Computed values

According to r2SCAN, orthorhombic AgCNS (Pnnm, No. 58) (-3% biaxial strain in the (001) plane) has a calculated smallest direct gap of 2.630 eV. According to r2SCAN, ordered Cd₀.₅Hg₀.₅S₀.₅Te₀.₅ (Pm, No. 6) has a mean distance from S to its 4 nearest neighbours of 2.603 Å.